ωB97M-V//r²SCAN+rVV10 run on fluorinated monoclinic ZrO2(-111), with 18.0 F per nm², reaction ZrCl3* + F* + HCl(g) → ZrCl4* + HF(g) at a top Zr atom (originally bonded to 6 F; already out on the surface, 6.4 Å from its lattice site), in a rebuilt form of the surface, 1.33 nm² cell (remark: not checked against measurements; a state may be metastable; the surface has many rebuilt forms, and lower ones may exist; the surface is metastable, as it has a lower form) finished: reaction energy for uptake of the ligand = 0.48 eV